First-principles data

crystal & space group & case & theory & result \\
\hline
In2Te2S & Cc & - & r2SCAN+rVV10 & density 5.32 g/cm³; E_hull (compound itself excluded from the hull) 46 meV atom⁻¹; E_coh 3.17 eV atom⁻¹ \\
(113) TiRh₄Be₃ surface & P4/mmm & - & r2SCAN & specific surface energy 2.6 J/m^2 \\
Ho₈Pd₂₀Ga₄₂H & P1 & NM calculation & r2SCAN & density 8.98 g/cm³; DOS at the Fermi level 0.251 per eV per atom \\
ZrSnO₃ & R-3 & Sᵢ & r2SCAN+rVV10, against HSE06's band edges & acceptor level above the VBM 1.08 eV; distance of the deepest charge transition level from the closer band edge 1.08 eV \\
Bi₄V₂O₁₁ & P2₁/c & W_V & r2SCAN, against HSE06's band edges & donor level below the CBM 1.04 eV; acceptor level above the VBM 3.45 eV; distance of the deepest charge transition level from the closer band edge 1.04 eV \\
Ti8Sb & I4/mmm & (301) surface & r2SCAN & vacuum work function 4.4 eV \\
Sc4C2Cl5 & C2/m & - & r2SCAN+rVV10 & shear modulus of elasticity 27 GPa; E 68 GPa \\
BaTe₃ & P-42₁m & - & HSE06 with spin-orbit coupling where it matters, at 300 K & hole density-of-states effective mass (HSE06) 4.25 m0 \\
Sr₇Al₁₂TaO₂₄Se₂ & P1 & - & r2SCAN & volume 17 Å³ per atom \\
NiRu₅ & Amm2 & - & r2SCAN & calculated band gap E_g 0.0 eV \\
Ti₃Ge & I-4 & - & LDA & density 5.70 g/cm³; E_hull (compound itself excluded from the hull) 33 meV atom⁻¹; DOS at the Fermi level 1.22 per eV per atom \\
ZnAlSbTe & R3m & - & r2SCAN & density 4.88 g/cm³; E_hull (compound itself excluded from the hull) 9 meV atom⁻¹; E_coh 2.88 eV atom⁻¹ \\